At the TASK on r2SCAN geometries level, Te-doped Ge (Fd-3m, 3.12 at.% substitutional Te, 1.4×10²¹ cm⁻³) (periodic dopants in charge state q = 0, undoped lattice parameters from r2SCAN, w/o SOC, CB edge taken as E_c(L)) (remark: not checked against measurements) shows an energy shift on doping of the lowest component of the split conduction band minimum of -0.571 eV, a spectral weight of the lowest level formed by splitting of the conduction band edge E_c of 23 %, an energy shift on doping of the second-lowest component of the split conduction band minimum of -0.103 eV and an unfolded spectral weight of the second-lowest component of the split conduction band minimum of 74 %.
According to r²SCAN, a Ga atom (bonded to 5 O; 3.70 Å from the defect) at interstitial H (charge -1; as H on metal; nearest metals Ga at 1.6 Å, Ga at 2.1 Å, Ga at 2.8 Å, Ga at 2.8 Å and Ga at 3.5 Å) in a-Ga2O3 (remark: not checked against measurements; a learned potential made the glass; usually not the lowest form at this charge; without the cell's charged background, about 0.2 eV higher per unit of positive charge; with the core hole its sign may differ) has an initial-state Ga 1s core-level shift (CLS) from the mean Ga binding energy in the defect-free film of -0.29 eV and an initial-state chemical shift of the Ga 1s XPS binding energy from the same atom's defect-free value of -0.13 eV.